Within RPBE, diffusion of the pair of substitutional Ti and a vacancy on Ni sites along the Σ5 (310)[001] symmetric tilt grain boundary in CsCl-type NiAl (remark: not checked against measurements) is found to have a defect formation energy at the boundary minus that of the same defect in bulk NiAl of -1.72 eV. Within r2SCAN, diffusion of the interstitial C along the coincidence interface of NiAl(110) with Ru(0001) (8:15 lattice match, 30° rotation, strains of -0.2% and -2.2% in Ru) (remark: this method missed its lab check; an idealized interface) is found to have a defect formation energy at the boundary minus that of the same defect in bulk NiAl of -2.37 eV. Within PBEsol, diffusion of the interstitial H along the coincidence interface of NiAl(110) with O-terminated α-quartz SiO2(0001) (lattices matched 15:8 by surface cells, in-plane rotation 30°, SiO2 lattice strained to fit by 2.9% and 0.8%) (remark: the same calculation in r2SCAN missed its lab check; an idealized interface; some host atoms leave their sites in the lowest form) is found to have a defect formation energy at the boundary minus that of the same defect in bulk NiAl of -1.25 eV.